Simulation summary

We ran r2SCAN+D3(BJ)-ATM on an Al substitutional on Hf in Mg₂GeHfO₆ in R3, No. 146 (site fraction 1/4) (remark: doubtful: it includes the strain energy of another functional's geometry) and found that its energy of substitution is 4.2 eV.